Calculated properties

| Compound | Case | Functional | Remark | Result |
|---|---|---|---|---|
| β-Si3N4(0001) surface with 6.0 NH2 and 6.0 NH groups per nm² | surface N atom (bonded to 3 Si, and to Ru of the adsorbate; 1.1 Å below the adsorbate-free surface's top heavy atom) beside the adsorbed product of the step N-H* + RuCp2 → N-Ru(C5H5)* + CpH, surface coverage 0.67 nm⁻² | r2SCAN+rVV10 | the product may have lower forms | shortest bond length N-Si 1.77 Å; longest bond length N-Si 1.78 Å; bond length N-Ru (to the adsorbate) 2.50 Å |
| Ga–O bond cleavage in Ga(OH)2(H2O)-OGa(OH)2(H2O) (a cluster model of Ga2O3) by HF2⁻ in aqueous solution | plus 3 explicit H2O, etchant conc. 1 M, route beginning with attachment of the incoming group to the metal | ωB97M-V/C-PCM//B3LYP-D4 | this method missed its lab check; rough, as its top isn't a saddle; the metal has fewer neighbors than in many solids, so may react far more easily than its film; the metal may hold too few waters; ωB97M-V's barriers on metals are below measured ones; forms with a further bridge, which can be much lower, were left out | Gibbs energy barrier at 25 °C (largest rise from the reactants or any minimum reached first) 24.5 kJ/mol; log10 of the Eyring rate per bond in s⁻¹ (25 °C, 1 mol/L of etchant) 8.5 |
| aqueous cleavage of the Si-H bond of SiH(SiH3)2-H (a cluster model of silicon) by HF with HCl | explicit solvation by 3 extra waters, 1 molar etchant in preassociated form, direct channel, not via an adduct | PBE0-D3(BJ)/SMD//B3LYP-D4 | this method missed its lab check | Gibbs energy barrier at 25 °C (largest rise from the reactants or any minimum reached first) 93.5 kJ/mol; log10 of the Eyring rate per bond in s⁻¹ (25 °C, 1 mol/L of preassociated etchant) -3.6 |
| gas-phase dissociative ionization e⁻ + AlH3(NHMe2) → AlH2(NHMe2)⁺ + H + 2 e⁻ | - | ωB97M-V//ωB97X-D3(BJ) | not checked against measurements | thermochemical threshold energy at 0 K 9.00 eV |